aqueous-phase scission of the titanium–oxygen bond in Ti(OH)3-OTi(OH)3 (a molecular model for TiO2) by HF, microsolvated by 2 extra waters, 1 mol/L etchant, metal binds the entering ligand first / B3LYP-D4/C-PCM (remark: this method missed its lab check; the metal has fewer neighbors than in many solids, so may react far more easily than its film; the metal may hold too few waters; ωB97M-V's barriers on metals are below measured ones; forms with a further bridge, which can be much lower, were left out) / Gibbs energy rise at 25 °C (between the two points that set ωB97M-V's barrier) 50.4 kJ/mol
wurtzite-structure GaN containing 4.17 at.% beryllium and 4.17 at.% zirconium relative to total cations, cell and ions relaxed to zero stress, single Ga44Be2Zr2N48 SQS cell / HSE06 on r²SCAN+rVV10 geometries (remark: this method missed its lab check) / calculated band gap (counting any defect levels) 3.31 eV
antipolar orthorhombic (Pbca) HfO2 with La on 9.38% of the cation sites and V on 9.38% of the cation sites, stress-free, one quasi-random Hf26La3V3O64 cell / DFT (r2SCAN) (remark: not checked against measurements) / shortest edge of the pseudocubic cell 5.047 Å / middle edge of the pseudocubic cell 5.106 Å / longest edge of the pseudocubic cell 5.264 Å
elementary step Si2H6* → SiH3SiH2* + H* on Si-covered Mo(321) with 5.4 preadsorbed Si atoms per nm², A = 1.11 nm² / RPBE//rev-vdW-DF2 / energy of the transition state relative to the gas-phase reactant -1.64 eV